Calculated properties

We ran r2SCAN with a full core hole on an O atom (neighbours Zn at 1.86 Å (which has 3 O), Zn at 1.95 Å (4 O), Zn at 2.02 Å (4 O), Zn at 2.12 Å (5 O); 2.69 Å from the defect) at an O vacancy (charge +2; the missing O was bonded to 1 In and 3 Zn; nearest metals Zn at 2.2 Å, Zn at 2.4 Å, Zn at 2.4 Å, In at 2.6 Å and Zn at 3.1 Å) in amorphous In-Zn oxide (In:Zn = 1:3) (remark: such values missed their lab check; a learned potential made the glass) and found that its E_onset(with defect) − E_onset(without defect) for the same atom's O K-edge absorption is -0.14 eV and its O K-edge XAS spectral centroid relative to that of the same atom in the absence of the defect is 0.58 eV. We ran binary-encounter-Bethe (BEB) theory on Hartree-Fock orbitals with an ωB97M-V threshold on gaseous TeH(NiPr2) (name: (diisopropylamido)hydridotellurium) (remark: this method missed its lab check) and found that its total electron ionization (EI) cross-section maximum is 23.7 Å². When EtOH adsorbed on AlN(10-10), with one OH on each top Al and one H on each top N (coverage 1.08 per nm², intact) is calculated with RPBE-D3//r2SCAN+rVV10 (remark: not checked against measurements; the surface is metastable, as it has a lower form), the adsorption energy (negative if bound) is -0.60 eV. We ran LC-ωPBE-D3(BJ)/SMD//B3LYP-D4 on the aqueous oxidation of the Si-H bond of SiH2(SiH3)-H (a cluster model of silicon) by H2O2 with F⁻ (3 further explicit waters, etchant at 1 mol/L, its parts already together, an alternative to the lowest path found, multistep oxidation) (remark: this method missed its lab check) and found that its effective activation Gibbs energy at 25 °C (maximum rise above the lowest preceding minimum, reactants included) is 152.4 kJ mol⁻¹. We ran r2SCAN+rVV10 on a gain peak (mostly the bend of CH bonded to two C and two Mo) in the infrared difference spectrum (after less before, reacting groups only, field normal to the surface, 20 cm-1 line width) of the step C5H5* → C5H4* + H* (earlier: Cp is adsorbed alone) on bare Mo(110) (1.1 nm² cell) (remark: such values missed their lab check in r2SCAN+rVV10; the product may have lower forms) and found that its harmonic frequency is 1007 cm-1. When the removal of one surface atom as CCl(g) on diamond(111), with one H on each top C atom, after adsorbing 1.1 HCl per nm² (0.88 nm² cell) is calculated with rev-vdW-DF2//r2SCAN+rVV10 (remark: not checked against measurements; a rebuilt layer, which a real surface needn't reach; an upper bound), the removal energy of the most easily removed site found, with surface species providing any ligands is 10.01 eV. When gaseous WF6(SMe2) (name: (dimethyl sulfide)hexafluorotungsten) is calculated with binary-encounter-Bethe (BEB) theory on G0W0 levels//ωB97X-D3(BJ) (remark: not checked against measurements), the rate coefficient for ionization by electron impact (Maxwell–Boltzmann distribution, k_BT_e = 2 eV) is 1.5e-16 m³/s, the rate coefficient for ionization by electron impact (Maxwell–Boltzmann distribution, k_BT_e = 3 eV) is 1.7e-15 m³/s, the rate coefficient for ionization by electron impact (Maxwell–Boltzmann distribution, k_BT_e = 5 eV) is 1.5e-14 m³/s and the rate coefficient for ionization by electron impact (Maxwell–Boltzmann distribution, k_BT_e = 10 eV) is 1e-13 m³/s. When I trapped at a vacancy of Pt in PtAl2 in Fm-3m (I next to 8 Al) is calculated with r2SCAN (remark: rough, from a coarse k-mesh), the trace of the relaxation volume tensor is 23.6 Å3. We ran PBEsol ΔSCF on r2SCAN+rVV10 geometries on a surface W atom (bonded to H and 10 W, and to C of the adsorbate; level with the adsorbate-free surface's top heavy atom; one of 2 alike) beside the adsorbed product of the step Et* → CH2=CH2* + H* (earlier: Et is adsorbed alone) on bare W(110) (coverage 0.88 per nm²) (remark: its lab check passed, but had no case like this; the product may have lower forms) and found that its W 4f7/2 binding energy (referenced to the Fermi level, calibrated to one measured line) is 31.22 eV and its W 4f7/2 binding energy shift relative to the substrate peak is -0.17 eV. When an F atom (bonded to Hf of the surface) of intact adsorbed SF4 on hydroxylated m-HfO2(-111) slab with 2.3 singly coordinated and 2.3 bridge-bonded OH groups per nm² of surface (coverage 0.76 per nm²) is calculated with r2SCAN ΔSCF on r2SCAN+rVV10 geometries (remark: its lab check passed, but had no case like this; partly dissociated, with a bond stretched by over 18%; at best metastable, as a reacted form is lower), the F 1s BE (vs. E_vac of the adsorbate-free surface, one-point calibration to experiment) is 689.44 eV. We ran r2SCAN+rVV10 on the reaction O-H* + GaMe3 → O-GaMe2* + CH4 (first ligand exchange) on chlorinated α-Al2O3(0001) (5.1 nm⁻² terminal Cl, 5.1 nm⁻² μ-OH) (1.37 nm² cell) and found that its change in the pre-reaction adsorption energy on including ZPE is 0.05 eV. When Mg on Si's site next to N on C's site in 4H-SiC in P63mc (4H polytype, charge 0, spin 1/2, on the hexagonal site of C and the quasi-cubic site of Si, about C1 symmetry, nucleus: C with 4 Si at 1.88 to 1.90 Å, 2.88 Å from the atom with the most spin, the lower in isotropic coupling's size of 2 such) is calculated with HSE06, the smallest-magnitude principal value of the ¹³C hyperfine tensor is 6.01 MHz, the A(¹³C) principal value (second largest in magnitude) is 6.18 MHz, the ¹³C hyperfine tensor eigenvalue with the largest absolute value is 25.9 MHz and the part of the ¹³C hyperfine constant a_iso due to core-electron spin polarization is -7.13 MHz. We ran r2SCAN with semicore states on an O atom (bonded to 1 Ga and 2 Zn at 1.83 to 1.96 Å) (the lower in coupling of 2 such) in amorphous In-Ga-Zn-O (In:Ga:Zn = 1:1:4) (defect-free, quenched sample 5) (remark: such values missed their lab check; a learned potential made the glass) and found that its ¹⁷O quadrupolar coupling constant C_Q is 4.74 MHz. When NiAl3 in Pnma (cementite-type structure, axes c < a < b, in tension along [010], other stresses relaxed) is calculated with r2SCAN (remark: past the first instability in r2SCAN), the ε_trans (⊥ load, ⊥ [100]) at ε_axial = +12.5% is 0.7 %, the ε_trans (⊥ load, ⊥ [100]) at ε_axial = +13.5% is 0.9 %, the ε_trans (⊥ load, ⊥ [100]) at ε_axial = +15% is 1.3 % and the ε_trans (⊥ load, ⊥ [100]) at ε_axial = +17.5% is 2.3 %. We ran collision-limit rate theory on ωB97M-V//ωB97X-D3(BJ) on the gas-phase formation of NiF2 and HCl from NiClF and HF by protonolysis (remark: this method missed its lab check on rates; no saddle was found, and the real rate may be far lower) and found that its log10 of an upper limit on the reaction probability per collision at 100 °C in the high-pressure limit is -6.8, its log10 of an upper limit on the reaction probability per collision at 200 °C in the high-pressure limit is -5.4, its log10 of an upper limit on the reaction probability per collision at 300 °C in the high-pressure limit is -4.5 and its log10 of an upper limit on the reaction probability per collision at 400 °C in the high-pressure limit is -3.9. We ran r2SCAN on ZnO in P63mc (wurtzite structure, in uniaxial strain normal to (11-20), lateral lattice held) and found that its d(Zn–O) of the most stretched bond at tensile strain ε = 15% is 2.127 angstrom and its d(Zn–O) of the most stretched bond at tensile strain ε = 18% is 2.175 angstrom. We ran PBEsol + non-self-consistent spin-orbit coupling on rescaled r2SCAN geometries on a free-standing 0.87 nm diameter [0001] nanowire of NbSi2 in P6222 (27 atoms per repeat, as Nb9Si18, 300 K, current along the wire) (remark: not checked against measurements; partly reconstructed from the ideal cut; functionals differ widely on its moments; very sensitive to the Fermi level) and found that its G_ball is 1.54 G₀, its ballistic conductance per unit cross-sectional area is 0.201 ×10¹⁵ S/m², its bulk-normalized ballistic conductance per area is 0.572 and its CRTA conductivity divided by the bulk value at identical τ is 0.139. We ran r2SCAN with HSE06 band edges on boron at an interstitial site in cubic Y2O3 (remark: a lower state may be missing; the host's gap may be too narrow) and found that its (0/2−) level relative to the valence band maximum is 4.92 eV and its (0/2−) level's depth below the conduction band minimum is 0.74 eV. When an O atom (bonded to 2 In and 1 Zn; 3.63 Å from the defect) at an O vacancy holding one H (charge +1; as H on metal; the missing O was bonded to 3 In; nearest metals In at 2.0 Å, In at 2.3 Å, In at 2.3 Å, Zn at 3.0 Å and In at 3.4 Å) in a-InZnO (In:Zn = 5:1) is calculated with LAK on r2SCAN geometries (remark: such values missed their lab check; a learned potential made the glass), the ¹⁷O quadrupolar coupling constant C_Q is 3.10 MHz. When Se-site In in free-standing 1T-PtSe2 single layer is calculated with dielectric-dependent range-separated hybrid r2SCAN, the favoured charge state q for E_F in the middle of the gap is 0.00 e, the maximum stable charge state is 1 e and the minimum stable defect charge q_min is -1 e. We ran binary-encounter-Bethe (BEB) theory on G0W0 levels//ωB97X-D3(BJ) on gaseous Cu(vtms) (name: (vinyltrimethylsilane)copper) (remark: not checked against measurements) and found that its rate coefficient for ionization by electron impact (Maxwell–Boltzmann distribution, k_BT_e = 2 eV) is 2.1e-15 m³/s, its rate coefficient for ionization by electron impact (Maxwell–Boltzmann distribution, k_BT_e = 3 eV) is 9.5e-15 m³/s, its rate coefficient for ionization by electron impact (Maxwell–Boltzmann distribution, k_BT_e = 5 eV) is 4.3e-14 m³/s and its rate coefficient for ionization by electron impact (Maxwell–Boltzmann distribution, k_BT_e = 10 eV) is 1.8e-13 m³/s. We ran HSE06 on zinc replacing gallium neighboring zinc replacing gallium in wurtzite GaN (charge 0, spin 1, about Cs symmetry, nucleus: Ga with 4 N at 1.92 to 1.97 Å, 3.3 Å from the atom with the most spin) (remark: probably depends on the cell's size) and found that its C_Q(⁶⁹Ga) is -10.9 MHz, its EFG asymmetry parameter η is 0.57, its N↑ − N↓ in the atom's Voronoi cell is -0.001 electrons, its l = 0 projected spin population in the atom's PAW sphere is -0.002 electrons, its integrated p spin density inside the atomic PAW sphere is 0.001 electrons and its d-projected spin magnetization within the atom's PAW sphere is 0.004 electrons. We ran r2SCAN on antisite arsenic on the gallium sublattice neighboring zinc replacing gallium in zinc blende GaAs (in its lowest form at each charge) and found that its relaxation volume of the defect with charge 0 is 6.4 Å3, its biaxial strain coefficient of the formation energy, (001) plane, tensile strain positive, charge state q = 0 is -33 meV/%, its rate of change of the formation energy with uniaxial-stress tensile strain along [110], q = 0, lowest value over orientations is -23 meV/% and its strain derivative of the defect formation energy for uniaxial stress along [110] (tensile strain positive), charge state 0, maximum over defect orientations is -9 meV/%. When the reaction Si-H + H2S → Si-SH + H2 of one molecule with one Si-H bond in amorphous SiC:H dielectric whose H atomic fraction is 42% (represented by Si40C44H60) (at one 1.48 Å bond picked as typical, with the attacked Si bonded to 1 H, 1 C and 2 Si, and the leaving H to 1 Si) is calculated with r2SCAN on r2SCAN+rVV10 geometries (remark: barely checked against measurements; the glass is a bond-switching model; probably about 0.2 eV too low, to judge by coupled cluster on molecules), the ΔE‡ (relative to the separated gas molecule and glass) is 2.91 eV and the energy barrier relative to the most stable pre-reaction complex at the bond is 2.43 eV.